Simulation summary

[TASK] O vacancy decorated with NH near the interface of amorphous HfO2 on amorphous In2O3, 2.0 Å into the amorphous HfO2 from interface 1 (remark: one site in one model; shallow levels aren't counted; the passivant doesn't stay bonded at the defect; includes a wider rearrangement of the stack): stable charge state at the a-In2O3 VBM = 4 e, defect charge state with the Fermi level at the conduction band edge of amorphous In2O3 = 0.00 e